Simulation summary

formula, symmetry, case, expt., method, remark, result
In₃AlP₂As₂, P3m1, -, -, mBJ, -, calculated largest gap near E_F 1.210 eV; calculated HOMO-LUMO energy gap ΔE_HL 1.210 eV
Tl₂ZrS₃, P2₁/m, -, -, revPBE0, -, calculated largest gap near E_F 2.133 eV; calculated HOMO-LUMO energy gap ΔE_HL 2.133 eV
Sc₈S₄AsSe₇, C2, far configuration, -, r²SCAN, -, calculated largest gap near E_F 0.253 eV; calculated HOMO-LUMO energy gap ΔE_HL 0.000 eV
MgHgZn₂Te₄, I-4, "Ga at the Hg position, site fraction 1/4", -, WC, doubtful, calculated largest gap near E_F 0.631 eV
GaAl₄B₃N₈, Cm, -, -, GW (G₀W₀@r2SCAN), -, calculated largest gap near E_F 5.661 eV; calculated HOMO-LUMO energy gap ΔE_HL 5.661 eV
La₂C₂N₄O, C2/c, "Ca at the La position, site fraction 1/8", -, N12, -, calculated largest gap near E_F 3.099 eV; calculated HOMO-LUMO energy gap ΔE_HL 0.000 eV
H₄NI, P4/nmm, "S at the I position, site fraction 1/8", -, DD-r2SCANH, doubtful, calculated largest gap near E_F 3.772 eV
hexagonal gallium(III) sulfide, -, "Sb at the Ga position (site 1 of 2), site fraction 1/12", undoped Ga2S3 (Cc): band gap 3.2 eV, TASK, -, calculated largest gap near E_F 2.717 eV; calculated HOMO-LUMO energy gap ΔE_HL 2.717 eV
Sn3Pt2S10, C2/m, "Cl substituting for S (site 1 of 5), 1 in 30", -, HSE06+D3(BJ), -, calculated largest gap near E_F 1.911 eV; calculated HOMO-LUMO energy gap ΔE_HL 0.000 eV
CsKCdSn, Amm2, -, -, PBE0, -, calculated largest gap near E_F 1.188 eV; calculated HOMO-LUMO energy gap ΔE_HL 1.188 eV
Ba₂SiTe₄, P2₁/m, -, -, vdW-DF, -, calculated largest gap near E_F 1.278 eV; calculated HOMO-LUMO energy gap ΔE_HL 1.278 eV
ordered Cd₀.₅Zn₀.₅S, P-4m2, "neutral S self-interstitial, 32 atoms per supercell", -, PBEsol, -, calculated largest gap near E_F 1.171 eV; calculated HOMO-LUMO energy gap ΔE_HL 1.171 eV
orthorhombic perovskite scandium aluminate, -, "Ca at the Sc position, site fraction 1/8", -, DD-r2SCANH, "doubtful: the moment doesn't fit the electron count, so bands are partly filled on this k-mesh", calculated largest gap near E_F 6.484 eV; calculated HOMO-LUMO energy gap ΔE_HL 0.000 eV; net spin magnetic moment per cell 0.750 μB; highest spin magnetic moment among all atomic sites 0.123 μB
Ag₂CdSiS₂Se₂, C2, "Te at the Se position, site fraction 1/8", -, GW (G₀W₀@r2SCAN), -, calculated largest gap near E_F 1.515 eV; calculated HOMO-LUMO energy gap ΔE_HL 1.515 eV
SnSb₄Se₇, P-3m1, -, -, PBE0, doubtful, calculated largest gap near E_F 0.835 eV; calculated HOMO-LUMO energy gap ΔE_HL 0.835 eV
Si₆CGe₅, P1, -, -, LC-ωPBE+SOC, -, calculated largest gap near E_F 4.903 eV; calculated HOMO-LUMO energy gap ΔE_HL 4.903 eV
Ba2Lu2O5, P4/mmm, "Cl substituting for O (6-fold site), 1 in 20", -, HSE06, doubtful, calculated largest gap near E_F 2.017 eV; net spin magnetic moment per cell 1 μB
ordered Cd₀.₇₅Hg₀.₂₅Se, Pm, -, -, B1WC, -, calculated largest gap near E_F 0.999 eV; calculated HOMO-LUMO energy gap ΔE_HL 0.999 eV
α-B, R-3m, "S substituting for B (7-fold site), 2.08% S", undoped B (phase not stated): band gap 1.55 eV (298 K), vdW-DF3-opt2, -, calculated largest gap near E_F 1.005 eV; calculated HOMO-LUMO energy gap ΔE_HL 0.000 eV
InGa₅AlP₇, Imm2, "B at the Ga position (site 3 of 5), site fraction 1/10", -, r2SCAN+D3(BJ)-ATM, -, calculated largest gap near E_F 1.450 eV; calculated HOMO-LUMO energy gap ΔE_HL 1.450 eV
Zn₆S₅Se, P31m, "neutral vacant S site (site 1 of 2), 36 atoms per supercell", -, LDA, -, calculated largest gap near E_F 1.935 eV; calculated HOMO-LUMO energy gap ΔE_HL 1.935 eV
double perovskite Ba2YSbO6, Fm-3m, "Sn substituting for Sb, 1 in 4", -, HSE06, -, calculated largest gap near E_F 5.335 eV; calculated HOMO-LUMO energy gap ΔE_HL 0.000 eV; highest spin magnetic moment among all atomic sites 0.068 μB
Ba2CdH6, I4/mmm, -, -, HSE06, -, calculated largest gap near E_F 2.098 eV; calculated HOMO-LUMO energy gap ΔE_HL 2.098 eV
Mg₃Cd₂ZnSe₆, P3m1, "Bi at the Se position (next to 1 Mg and 3 Zn), site fraction 1/24", -, r²SCAN, "doubtful: the moment doesn't fit the electron count, so bands are partly filled on this k-mesh", calculated largest gap near E_F 0.846 eV; calculated HOMO-LUMO energy gap ΔE_HL 0.000 eV